Simulation summary

crystal & case & theory & remark & ⁷¹Ga QCC (C_Q) [MHz] \\
\hline
low-density a-InGaZnO$_4$ model with ρ = 4.75 g·cm⁻³ & Ga atom (bonded to 4 O; 3.70 Å from the defect) at an O vacancy holding two H (charge +2; as one H on metal and a hydroxyl; the missing O was bonded to 1 In, 1 Ga and 1 Zn; nearest metals Ga at 1.8 Å, In at 2.1 Å, Zn at 2.6 Å, Ga at 3.1 Å and Zn at 3.8 Å) & LAK on r2SCAN geometries & such values missed their lab check; a learned potential made the glass & 21.4 \\